formula	symmetry	case	functional	remark	result
Ta-substituted orthorhombic Pca2_1 HfO2 (Ta on 12.5% of cation sites) compensated by vacancies on 3.12% of cation sites	-	σ = 0, Hf27Ta4O64 SQS (one configuration), homogeneous P reversal through Pbcm, O anions traversing the metal planes	LDA	not checked against measurements	switching barrier E_b 157.9 meV per formula unit; total energy change on polarization reversal with the dopant configuration frozen -2.0 meV per formula unit; half of the polarisation reversal 2P_s along the c-axis 66.5 μC/cm²
CuAu-ordered GaAlAs2	P-4m2	interstitial W, an ordered alloy	HSE	a lower state may be missing; this method missed its lab check on levels	full width at half maximum of the emission band at 300 K for hole capture at charge 0 0.22 eV
the reaction W((CH3)3CN)2* → W((CH3)3CN)* + (CH3)3CN* on W(110)	-	-	harmonic transition-state theory on r2SCAN+rVV10//rev-vdW-DF2	the same calculation in rev-vdW-DF2 missed its lab check on barriers; a bond is so stretched that an adsorbate may be little more than its pieces; a ligand is bound by another atom than usual; no saddle, and the path may rise further	common logarithm of the rate constant of the back reaction in s⁻¹ per site, at 300 °C and unit coverages -0.9
GaN (space group P63mc) doped with 1.2×10²¹ cm⁻³ Si (2.78% of the Ga sublattice)	-	neutral dopants in a periodic supercell, undoped r2SCAN lattice parameters, without SOC	r²SCAN	not checked against measurements	zone-folding-corrected Fermi velocity ratio v_F(doped)/v_F(undoped band) 0.99; fraction of spectral weight remaining in the unfolded band at the Fermi surface (FS) 98 %; silicon admixture in the band at the Fermi energy 0.8 %; projection of the pristine host band onto the atom the dopant replaces, at the Fermi surface 1.0 %
0.25 ML O(fcc)/Ir(111)-(2×2)	-	Cl atom (in Cl2P; bonded to P, and to Ir of the surface) of reacted PCl3 (split into Cl2P (on Ir and O) and Cl (on Ir)), θ = 0.98 nm⁻²	RPBE ΔSCF on r2SCAN+rVV10 geometries	not checked against measurements; other products may be lower	Cl 2p3/2 binding energy plus the adsorbate-free surface's work function minus the 2p3/2 binding energy of Cl bonded to P in gaseous PCl3 -1.92 eV
unsupported 2-cation-layer slab model of the rutile (P42/mnm) GeO2 (101) surface	-	no adsorbates	r2SCAN+rVV10	not checked against measurements; the film left that phase as it relaxed, and what it became depends on the search	mean bond distance from surface O to its 2 nearest-neighbor cations 1.75 Å; average Bader charge of surface O_2c -1.24 e
α-cristobalite SiO2 (101) with silanol number α_OH = 4.9 nm⁻² (single silanols)	-	C atom (in CF2O; bonded to 2 F and O, and to O of the surface) of reacted COF2 (turned into CHF2O2 (with OH from the slab, on Si)), θ = 0.61 nm⁻²	HSE06 ΔSCF on r2SCAN+rVV10 geometries	not checked against measurements; other products may be lower	C 1s core-electron binding energy shift (ΔCEBE) from C attached to O and 2 F in gaseous COF2 -1.00 eV
free-standing Hf0.5Zr0.5O2 slab (parent phase: monoclinic P21/c, orientation: (001), cation layers: 8)	-	interleaved Hf and Zr planes, each face modified by 2 replacement(s) of one O with 2 F per 27 Å² cell	r2SCAN+rVV10	not checked against measurements	interlayer relaxation between cation layers 7 and 8 relative to the bulk (numbered from the surface with the higher vacuum level) 1.0 %
N2 adsorbate on hydroxylated monoclinic HfO2(-111) with surface densities of 2.3 nm⁻² terminal OH, 2.3 nm⁻² bridging OH and 2.3 nm⁻² H2O	-	undissociated, 0.76 molecules/nm²	ωB97M-V//r2SCAN+rVV10	not checked against measurements	adsorption energy (negative if bound) -0.27 eV
H2 on hydroxylated α-Al2O3(0001) with 15.3 bridging OH per nm²	-	undissociated, 0.73 molecules/nm²	ωB97M-V//r2SCAN+rVV10	not checked against measurements	adsorption energy (negative if bound) -0.09 eV
an isolated pair of neutral Ru and Hg atoms	-	lowest electronic state found, relative to the separate atoms	scalar-relativistic LDA	not checked against measurements	interaction energy ΔE_int at 0.4 Å 7925.3 eV; interaction energy ΔE_int at 0.45 Å 5515.0 eV; interaction energy ΔE_int at 0.5 Å 3941.4 eV; interaction energy ΔE_int at 0.6 Å 2165.0 eV; interaction energy ΔE_int at 0.7 Å 1250.8 eV; interaction energy ΔE_int at 0.8 Å 734.1 eV
first intermediate in the aqueous cleavage of the Si-Cl bond of SiCl3-Cl by water	-	3 further explicit waters, in pure water, associative path; at this point: adduct	ωB97M-V/SMD//B3LYP-D4	-	WBI of the Si–Cl bond to the leaving group 0.80; q_IAO(central Si) 1.24 e; IAO partial charge of the leaving chlorine atom -0.37 e; Wiberg bond order of the new Si–O bond 0.47